Within HSE06 on r²SCAN geometries, an O atom (bonded to 2 In, 1 Ga and 1 Zn at 1.94 to 2.24 Å) in InGaZnO<sub>4</sub> (amorphous, quench rate = 270 K/ps) (no defects, quench #3) (remark: such values missed their lab check; a learned potential made the glass) is found to have a ¹⁷O QCC (C_Q) of -1.65 MHz.